Crystal; Symmetry; System; Theory; Remark; Result
MoSi2; I4/mmm; free-standing 1.26 nm diameter [110] nanowire, 42 atoms per repeat, as Mo14Si28, 300 K, current along the wire; PBEsol on rescaled r²SCAN geometries; "not checked against measurements; functionals differ widely on its moments; its moments gain little, and may vanish with more k-points"; "ballistic conductance (Fermi level shifted by -0.2 eV) 2.94 G₀; ballistic conductance (Fermi level shifted by -0.1 eV) 2.95 G₀; ballistic conductance (Fermi level shifted by +0.1 eV) 4.06 G₀; ballistic conductance (Fermi level shifted by +0.2 eV) 3.77 G₀"
amorphous InGaZnO₄ cooled from the melt at 270 K/ps; -; "O atom (bonded to 1 In, 1 Ga and 1 Zn; 2.61 Å from the defect) at an O vacancy holding one H (charge +1; as H on metal; the missing O was bonded to 1 In, 1 Ga and 1 Zn; nearest metals Ga at 1.8 Å, Zn at 1.9 Å, In at 2.2 Å, Zn at 3.2 Å and Ga at 3.2 Å)"; HSE06 on r²SCAN geometries; "such values missed their lab check; a learned potential made the glass"; quadrupole coupling C_Q of ¹⁷O 5.59 MHz
IrO₂; P4₂/mnm; vacancy-mediated Ir self-diffusion, self-diffusion, rich limits set by the pure elements or spontaneous vacancies, ignoring other compounds; optB86b-vdW on r²SCAN geometries; "the same calculation in r2SCAN missed its lab check; a lower path may be missing; diffusion in real samples may be far faster"; "activation energy of diffusion with equilibrium vacancies (Ir-rich) 7.60 eV; activation energy of diffusion with equilibrium vacancies (O-rich) 4.76 eV"
gas-phase reaction AsI3 + H2O → AsI2(OH) + HI; -; -; PBE0-D3(BJ); "not checked against measurements; the barrier from the reactants' complex may be much higher"; "activation enthalpy at 298 K (one step, from separated reactants) 68.5 kJ/mol; activation entropy at 298 K and 1 bar (one step, from separated reactants) -139 J/(mol K)"
the reaction Mo(OH)N* → MoON* + H* on Mo/N-terminated β-Mo2N(001); -; -; harmonic transition-state theory on rev-vdW-DF2; this method missed its lab check on barriers; "log10 of the forward rate constant in s⁻¹ (200 °C) 1.9; log10 of the forward rate constant in s⁻¹ (300 °C) 3.8; log10 of the forward rate constant in s⁻¹ (400 °C) 5.2; log10 of the backward rate constant in s⁻¹ (300 °C, per site at unit coverages) 0.8"
(1̄11)-oriented monoclinic HfO₂ after surface hydroxylation (2.3 × 10¹⁴ terminal and 2.3 × 10¹⁴ bridging OH groups/cm²); -; "C atom (bonded to 3 H and C; one of 4 alike) of intact adsorbed SiH3(NiPr2), coverage 0.76 per nm²"; PBEsol ΔSCF on r²SCAN+rVV10 geometries; not checked against measurements; core-level C 1s binding-energy shift (relative to C bonded to 3 H and C in gaseous SiH3(NiPr2)) -0.71 eV
fcc Cu(110) under a thin melt-quenched Ta layer; -; layer of 26 atoms per nm², mean of 2 samples, 108 Å² surface cell; r2SCAN; "not checked against measurements; a learned potential made the layer; so thin a layer can crystallize, which makes the result depend on the cell"; "fraction of reflected electrons that keep their in-plane wavevector 0.18; fraction of electrons reflected into another band 0.00"
wurtzite GaN in which Be replaces 18.8% of the cations and 6.25% of the N sites are left vacant for charge compensation; -; stress-free, one quasi-random Ga39Be9N45 cell; HSE06; not checked against measurements; longitudinal sound speed along c at open circuit 8.09 km/s
clean GaN(10-10); -; "reaction Al(CH3)3(g) → Al(CH3)2* + CH3* (dissociative adsorption; Al(CH3)2 goes to the N atom and CH3 to the Ga atom) at two top atoms that surface each other across a trough (bare Ga and bare N), 1.32 nm² cell"; r²SCAN+rVV10; -; "Al-N distance at the transition state (a bond that the reaction forms) 1.97 Å; C-Ga distance at the transition state (a bond that the reaction forms) 2.30 Å; Al-C distance at the transition state (a bond that the reaction breaks) 2.10 Å; lower bound on the transition state's imaginary frequency 266 cm-1"
substitutional F on the Si site 3.1 Å below the Ni-terminated δ-Ni₂Si(100) surface; -; axes b < a < c; BEEF-vdW on rescaled rev-vdW-DF2 geometries; the same calculation in rev-vdW-DF2 missed its lab check on pure metals; segregation energy (from the like site 3.5 Å deep, negative if this site is favored) 0.09 eV
free-standing (001) slab of polar orthorhombic (Pca21) Hf₀.₅Zr₀.₅O₂ with 6 cation layers; -; polar axis c, Hf and Zr in alternate planes, in-plane lattice relaxed, with areas as cut, with 1 × (OH⁻ added on the positive face and H⁺ added on the negative face) per 26 Å² cell; r²SCAN+rVV10; not checked against measurements; "spacing between cation layers 1 and 2 (counted from the polarization's positive face) 2.432 Å; spacing between cation layers 2 and 3 (counted from the polarization's positive face) 2.526 Å; spacing between cation layers 3 and 4 (counted from the polarization's positive face) 2.522 Å; spacing between cation layers 4 and 5 (counted from the polarization's positive face) 2.547 Å; spacing between cation layers 5 and 6 (counted from the polarization's positive face) 2.501 Å"
polar orthorhombic Hf₀.₅Zr₀.₅O₂ (space group 29) with cation-site Lu at 6.25% and compensating O vacancies on 1.56% of the O sublattice; -; (111) film at +2% biaxial strain, one quasi-random Hf15Zr15Lu2O63 cell, single domain, axis 1 the long one and 3 along the polarization as counted from fluorite; LDA; not checked against measurements; "elastic constant C44 77 GPa; elastic constant C55 67 GPa; elastic constant C66 105 GPa"
bare Mo(110) versus amorphous SiO2 with 4.1 OH per nm²; -; "initial uptake of MoCl5 after the inhibitor butanal (100 Pa; a full layer wherever it stays), precursor at 10 Pa"; transition-state theory on rev-vdW-DF2//r²SCAN+rVV10 (no better than guessing on published processes); "this method missed its lab check on sticking probabilities; first steps on ideal surfaces, not a film's selectivity; one patch of a glass that a learned potential made; the limits are for a further step that takes 1 s or no time; the slab has a lower form; this approach missed its lab check on selectivity; uptake on Mo(110) is rough; uptake on SiO2 may be too low"; "lower limit of log10 of the uptake rate on Mo(110) over that on SiO2 (400 °C) -6.5; lower limit of log10 of the uptake rate on Mo(110) over that on SiO2 (550 °C) -7.8; upper limit of log10 of the uptake rate on Mo(110) over that on SiO2 (400 °C) -2.8; upper limit of log10 of the uptake rate on Mo(110) over that on SiO2 (550 °C) -2.4"
hydrogen adatom on iodine-precovered iridium (111) (3.9 × 10¹⁴ I atoms/cm²); -; 1.03 nm² cell; RPBE//rev-vdW-DF2; the same calculation in rev-vdW-DF2 missed its lab check on clean surfaces; "formation energy (against H2(g)) -0.25 eV; change in adsorption energy from the clean surface (positive if weaker) 0.12 eV"
reaction CH₃CH* → CH₃* + CH* on Si-terminated MnP-type RhSi(011) (axes b < a < c); -; -; r²SCAN+rVV10//rev-vdW-DF2; the same calculation in rev-vdW-DF2 missed its lab check; activation barrier from the adsorbed reactant 2.05 eV
bare cubic TaN(100), distorted; -; "F atom (bonded to Ta of the surface; F-surface Ta 1.88 Å) of reacted NF3 (split into N (on Ta) and 3 × F (on Ta)), coverage 0.65 per nm²"; RPBE ΔSCF on r²SCAN+rVV10 geometries; "its lab check passed, but had no case like this; the thin slab distorts; the surface is metastable, as it has a lower form; the slab is probably too thin, so it may be 0.4 eV off; other products may be lower"; core-level F 1s binding energy (from the Fermi level, calibrated to one measured line) 685.27 eV
Cl-terminated Si(001)-2×1 (except at the reaction site); -; reaction CH3* + H* → CH4(g) (recombinative desorption) at the two atoms of one dimer (Si-CH3 and Ge-H), 2.36 nm² cell; r²SCAN+rVV10; "its k-points omit Γ, so the gap may be too wide; other bonds change too; the surface rearranged as it relaxed"; "theoretical gap of the thin slab with its surface states (at the transition state) 1.64 eV; theoretical gap of the thin slab with its surface states (after the step, with any gaseous product gone) 1.22 eV"
bare W(110) slab; -; "reaction HfCl4 → HfCl3* + Cl* at a full inhibitor layer of trimethylamine (bound by NMe3 → C3H8N* + ½ H2; 3.4 per nm²), 1.48 nm² cell"; rev-vdW-DF2//r²SCAN+rVV10; "not checked against measurements; the inhibitors move aside, over an unknown barrier"; reaction energy (from the separated reactants to the adsorbed products) -0.79 eV
organosilicate glass (SiCOH) with one methyl group to each Si (modelled as Si22C22O33H66); -; one CH4 molecule, at one cell's bottleneck, centred 2.01 Å from the nearest atom of the undisturbed glass, closest contact H to H 2.11 Å; r²SCAN+rVV10; "not checked against measurements; the glass is a bond-switching model; what the saddle joins is unconfirmed; a lower path may be missing; the top is approximate, as no saddle converged"; "barrier to permeation (highest point of the easiest path through the glass, relative to the free gas) 0.06 eV; barrier to diffusion (highest point of the easiest path through the glass, relative to the lowest site) 0.30 eV; zero-point correction to the barrier to permeation 0.06 eV"
cleavage of the Si–C bond of Si(OSiH₃)₃–CH₃, a molecular model of a low-κ organosilicate dielectric, by a pair of HF molecules in water; -; 3 further explicit waters, etchant at 1 mol/L, its parts already together, associative path; ωB97M-V/SMD//B3LYP-D4; this method missed its lab check; "electronic energy of the reactant complex relative to the separated reactants -28.7 kJ/mol; electronic energy of the first transition state relative to the separated reactants (Si-F forms and H transfer) 6.0 kJ/mol; electronic energy of the intermediate relative to the separated reactants (adduct) -7.5 kJ/mol; electronic energy of the second transition state relative to the separated reactants (Si-C breaks and 2 H transfers) 102.3 kJ/mol; electronic energy of the product complex relative to the separated reactants -131.5 kJ/mol"
the reaction CH2CCH2* → CH2C* + CH2* on Cu(111); -; -; rev-vdW-DF2; this method missed its lab check; "activation barrier from the adsorbed reactant 1.29 eV; energy of the transition state relative to the gas-phase reactant 0.66 eV"
bare Mo(110); -; "tetrakis(dimethylamido)hafnium adsorbed on a full inhibitor layer of (dimethylamino)trimethylsilane (bound by SiMe3(NMe2) → SiC5H14N* + ½ H2; 2.0 per nm²), 1.54 nm² cell"; transition-state theory on r²SCAN+rVV10; "not checked against measurements; with estimated vibrations"; log10 of the rate constant of molecular desorption in s⁻¹ (150 °C) 12.8
IrAl; Pm3̄m; fluorine trapped by the aluminum vacancy, F next to 8 Ir and 6 Al, including the vacancy's formation, F taken from F2 gas, removed Al referred to the pure element; PBEsol on rescaled r²SCAN geometries; "not checked against measurements; the real crystal is probably full of vacancies, unlike this ideal one"; "solution energy (without zero-point energy) 1.46 eV; solution energy (with zero-point energy from r2SCAN) 1.47 eV"
gaseous HfCl(NH2)⁺; -; doublet, cation of: amidochlorohafnium; ωB97X-D3(BJ); -; "Hirshfeld charge on the Hf atom 1.04 e; Hirshfeld charge on the Cl atom -0.05 e; Hirshfeld charge on the amido ligand 0.00 e; Hirshfeld spin population on the Hf atom 0.97; Hirshfeld spin population on the Cl atom 0.02; Hirshfeld spin population on the amido ligand 0.01"
added oxygen atom in amorphous Ru₃₇Ta₃₇N₂₆; -; in one cell, at the highest saddle of the easiest endless path, with nearby atoms Ta 2.02, Ru 2.03, Ru 2.05, Ta 2.16, Ta 2.53 Å away; r2SCAN; "a learned potential made the glass; no mode is imaginary here, as the unstable one also moves the host"; "vibrational frequency of O in the fixed host (lowest of three modes) 173 cm⁻¹; vibrational frequency of O in the fixed host (middle of three modes) 457 cm⁻¹; vibrational frequency of O in the fixed host (highest of three modes) 656 cm⁻¹"
interstitial N at the coincidence interface of B20 CoSi(001) with Ta-terminated WC-type TaN(0001); -; one solute atom per 1.54 nm², matched at 8:21 surface cells, rotated by 0°, TaN strained by -0.5% and -1.5%; r2SCAN; "this method missed its lab check; an idealized interface, with no sites tried inside the TaN; the host has moments that may be an artifact; the interface was relaxed in a higher electronic state; the conductor would break within itself first"; "Rice-Wang change in the work of separation per solute atom (negative if embrittling) (solute on the CoSi fracture surface) 0.69 eV; change in the work of separation per area (solute on the CoSi fracture surface) 0.07 J/m²"
wurtzite-structure Ga₀.₇₅Sc₀.₂₅N with 8.33% of its cation sites occupied by Gd; -; stress-free, one quasi-random Ga32Sc12Gd4N48 cell, single domain; HSE06; not checked against measurements; "piezoelectric constant e33 1.80 C/m²; piezoelectric constant e31 -0.52 C/m²; piezoelectric constant e15 -0.27 C/m²; piezoelectric constant e31,f of a clamped film -1.44 C/m²"
monoclinic As₂Se₃; P2₁/c; B interstitial; HSE06; "a lower state may be missing; this method missed its lab check"; "transition level above valence band (+1/0) 1.09 eV; transition level below conduction band (+1/0) 0.97 eV; transition level above valence band (0/-1) 1.34 eV; transition level below conduction band (0/-1) 0.72 eV"
amorphous ternary oxide containing indium and zinc in a mole ratio of 1 to 2; -; "In atom (neighbours O at 2.13, 2.13, 2.14, 2.27 and 2.29 Å; nearest metal In at 2.98 Å; 2.21 Å from the defect) at an O vacancy (charge +1; the missing O was bonded to 2 In and 2 Zn; nearest metals In at 2.0 Å, Zn at 2.1 Å, In at 2.2 Å, Zn at 2.9 Å and Zn at 3.5 Å)"; r2SCAN; "a learned potential made the glass; it may ionize in a larger cell; this form is never the stable one in HSE06"; "net s spin on the atom (in its PAW sphere) 0.030 electrons; net p spin on the atom (in its PAW sphere) 0.020 electrons; net d spin on the atom (in its PAW sphere) 0.006 electrons"
gaseous SnH2I2; -; name: dihydridodiiodotin; CCSD(T)//ωB97X-D3(BJ); not checked against measurements; "vertical ionization energy 9.45 eV; adiabatic ionization energy 9.14 eV; adiabatic electron affinity 1.72 eV"
Al₆Re; Cmcm; missing Al atom; PBEsol + transition-state theory with r²SCAN vibrations; the same calculation in r2SCAN missed its lab check on diffusion in compounds; log10 of the defect's own diffusion coefficient in cm²/s at 300 °C (along b) -6.7
amorphous 10:1:1 indium-gallium-zinc oxide; -; "O atom (neighbours Ga at 1.90 Å (which has 4 O), In at 2.09 Å (5 O), In at 2.29 Å (6 O), In at 2.29 Å (4 O); 2.69 Å from the defect) at an O vacancy (charge 0; the missing O was bonded to 3 In; nearest metals In at 2.0 Å, In at 2.1 Å, In at 2.3 Å, In at 2.9 Å and Zn at 3.2 Å)"; r²SCAN ΔSCF; "not checked against measurements; a learned potential made the glass; it may ionize in a larger cell"; core-level O 1s binding-energy shift (relative to its element's mean in the defect-free film) 0.55 eV